Simulation summary

Mo at the Σ9 (221)[1-10] symmetric tilt grain boundary in fcc Cu, on Cu sites, solute coverage 1.3 atoms/nm²
functional: r²SCAN + Landauer transport
remark: this method missed its lab check on pure metals' clean boundaries; what a magnetic solute adds depends strongly on the functional; the functionals differ on the solute's moment; may not be converged
specific resistance of one spin channel alone (spin up): 1.03 fΩ m²
specific resistance of one spin channel alone (spin down): 1.06 fΩ m²